Computed values

Li3InAs2Mo2O14 [P-1, no. 2] by MACE-MPA-0 (machine-learned potential) => bulk modulus 67 GPa
AlBN2 [P-6m2, no. 187] by HSE06@PBE => calculated minimum direct band gap 3.821 eV